Simulation summary

crystal  space group  system  functional  remark  result
RbF3  P2_12_12_1  -  r2SCAN with independent particles and HSE06's gap, where absorption reaches 1 per μm  -  optical absorption edge taken at α = 1 μm⁻¹ 4.37 eV
mullite-type Bi2Fe4O9  -  gap: own, wavelength: 413, thickness: 200  r2SCAN+U with independent particles and r2SCAN+U's gap, where absorption reaches 1 per μm  -  optical absorption edge taken at α = 1 μm⁻¹ 2.74 eV
stoiberite (Cu5V2O10)  -  -  r2SCAN+U with independent particles and r2SCAN+U's gap, where absorption reaches 1 per μm  by direct transitions alone, 0.44 eV above the indirect gap  optical absorption edge taken at α = 1 μm⁻¹ 1.89 eV
SrSn3Te4  P4/mmm  -  r2SCAN+rVV10 with independent particles and HSE06's gap, where absorption reaches 1 per μm  -  optical absorption edge taken at α = 1 μm⁻¹ 0.69 eV
Mg3ZnO4  Pm-3m  -  an independent-particle absorption spectrum (r2SCAN+rVV10, shifted to HSE06's gap)  by direct transitions alone, 1.11 eV above the indirect gap  optical absorption edge taken at α = 1 μm⁻¹ 5.37 eV
calcite LuBO3  R-3c  gap: HSE06, wavelength: 470, thickness: 500  r2SCAN with independent particles and HSE06's gap, where absorption reaches 1 per μm  by direct transitions alone, 0.43 eV above the indirect gap  optical absorption edge taken at α = 1 μm⁻¹ 7.43 eV
B4C  Cm  -  r2SCAN+rVV10 with independent particles and HSE06's gap, where absorption reaches 1 per μm  by direct transitions alone, 0.68 eV above the indirect gap  optical absorption edge taken at α = 1 μm⁻¹ 4.47 eV
BiCuP2Se6  R-3  gap: HSE06, wavelength: 589, thickness: 500  r2SCAN+rVV10 with independent particles and HSE06's gap, where absorption reaches 1 per μm  by direct transitions alone, 0.29 eV above the indirect gap  optical absorption edge taken at α = 1 μm⁻¹ 2.23 eV
monoclinic Cu2SiS3  -  -  r2SCAN with independent particles and HSE06's gap, where absorption reaches 1 per μm  -  optical absorption edge taken at α = 1 μm⁻¹ 2.58 eV
K2LiNbSe4  Fddd  -  r2SCAN+rVV10 with independent particles and HSE06's gap, where absorption reaches 1 per μm  -  optical absorption edge taken at α = 1 μm⁻¹ 2.72 eV
Ca2Cu3O5  Cmmm  -  r2SCAN+U with independent particles and r2SCAN+U's gap, where absorption reaches 1 per μm  by direct transitions alone, 0.48 eV above the indirect gap  optical absorption edge taken at α = 1 μm⁻¹ 1.77 eV
Lu2V2O7  C2/m  -  an independent-particle absorption spectrum (r2SCAN, shifted to HSE06's gap)  by direct transitions alone, 0.21 eV above the indirect gap  optical absorption edge taken at α = 1 μm⁻¹ 1.39 eV
Li2BaGeTe4  I-42m  -  r2SCAN with independent particles and HSE06's gap, where absorption reaches 1 per μm  1.21 eV above the gap  optical absorption edge taken at α = 1 μm⁻¹ 2.16 eV
MgZn7O8  P3m1  gap: HSE06, wavelength: 532, thickness: 500  r2SCAN with independent particles and HSE06's gap, where absorption reaches 1 per μm  -  optical absorption edge taken at α = 1 μm⁻¹ 2.81 eV
Ga2TeS2  I4_1md  gap: G0W0, wavelength: 589, thickness: 500  r2SCAN with independent particles and G0W0's gap, where absorption reaches 1 per μm  by direct transitions alone, 0.15 eV above the indirect gap  optical absorption edge taken at α = 1 μm⁻¹ 3.74 eV
Si2BP  I-42d  -  an independent-particle absorption spectrum (r2SCAN, shifted to G0W0's gap)  2.06 eV above the gap  optical absorption edge taken at α = 1 μm⁻¹ 3.13 eV
LuVO3 perovskite  -  -  r2SCAN+U with independent particles and r2SCAN+U's gap, where absorption reaches 1 per μm  -  optical absorption edge taken at α = 1 μm⁻¹ 1.11 eV
InAsS3  Cmc2_1  gap: own, wavelength: 1064, thickness: 500  r2SCAN with independent particles and HSEsol's gap, where absorption reaches 1 per μm  by direct transitions alone, 0.71 eV above the indirect gap  optical absorption edge taken at α = 1 μm⁻¹ 2.16 eV
Ca2Ti3O8  C2/m  gap: HSE06, wavelength: 589, thickness: 500  r2SCAN with independent particles and HSE06's gap, where absorption reaches 1 per μm  by direct transitions alone, 0.24 eV above the indirect gap  optical absorption edge taken at α = 1 μm⁻¹ 4.70 eV
Cu2GaAlTe4  I-4  gap: HSE06, wavelength: 1550, thickness: 500  r2SCAN with independent particles and HSE06's gap, where absorption reaches 1 per μm  by direct transitions alone, 0.22 eV above the indirect gap  optical absorption edge taken at α = 1 μm⁻¹ 1.89 eV
Sc3Al5O12  Ia-3d  gap: G0W0, wavelength: 193, thickness: 500  r2SCAN with independent particles and G0W0's gap, where absorption reaches 1 per μm  0.35 eV above the gap  optical absorption edge taken at α = 1 μm⁻¹ 7.46 eV
La3In2Ga3O12  Ia-3d  -  an independent-particle absorption spectrum (r2SCAN, shifted to HSE06's gap)  -  optical absorption edge taken at α = 1 μm⁻¹ 4.68 eV; Δn(ω→0) in the IPA 0.000; variation of the optical absorption onset with polarisation 0.00 eV; independent-particle refractive index in the long-wavelength limit 1.92; IPA optical dielectric constant 3.70; linear absorption coefficient at a wavelength of 589 nm 0.00 per μm
GaSiO3  P1  gap: HSE06, wavelength: 248, thickness: 500  r2SCAN with independent particles and HSE06's gap, where absorption reaches 1 per μm  -  optical absorption edge taken at α = 1 μm⁻¹ 4.82 eV
TiGeO4  Cmmm  -  r2SCAN with independent particles and HSE06's gap, where absorption reaches 1 per μm  0.70 eV above the gap  optical absorption edge taken at α = 1 μm⁻¹ 3.66 eV
Cd2SiO4  R-3  -  r2SCAN with independent particles and HSE06's gap, where absorption reaches 1 per μm  0.48 eV above the gap  optical absorption edge taken at α = 1 μm⁻¹ 3.93 eV
SiSe  Pnma  -  r2SCAN with independent particles and HSE06's gap, where absorption reaches 1 per μm  by direct transitions alone, 1.07 eV above the indirect gap  optical absorption edge taken at α = 1 μm⁻¹ 1.54 eV
LuBiO3  R3c  -  r2SCAN with independent particles and HSE06's gap, where absorption reaches 1 per μm  by direct transitions alone, 0.22 eV above the indirect gap  optical absorption edge taken at α = 1 μm⁻¹ 4.64 eV
Ag2BeSiTe4  I-42m  gap: HSE06, wavelength: 589, thickness: 500  r2SCAN with independent particles and HSE06's gap, where absorption reaches 1 per μm  by direct transitions alone, 0.19 eV above the indirect gap  optical absorption edge taken at α = 1 μm⁻¹ 1.05 eV
Ag2HgSiSe2S2  C2  -  r2SCAN+rVV10 with independent particles and HSE06's gap, where absorption reaches 1 per μm  by direct transitions alone, 0.20 eV above the indirect gap  optical absorption edge taken at α = 1 μm⁻¹ 1.60 eV
Sn2OF5  C2/m  -  r2SCAN with independent particles and HSE06's gap, where absorption reaches 1 per μm  by direct transitions alone, 0.62 eV above the indirect gap  optical absorption edge taken at α = 1 μm⁻¹ 3.94 eV
Cd3Al2Ge3O12 garnet  -  gap: HSE06, wavelength: 589, thickness: 500  r2SCAN with independent particles and HSE06's gap, where absorption reaches 1 per μm  by direct transitions alone, 0.66 eV above the indirect gap  optical absorption edge taken at α = 1 μm⁻¹ 4.83 eV
MgGe2O5  Pbam  -  r2SCAN with independent particles and HSE06's gap, where absorption reaches 1 per μm  0.54 eV above the gap  optical absorption edge taken at α = 1 μm⁻¹ 5.40 eV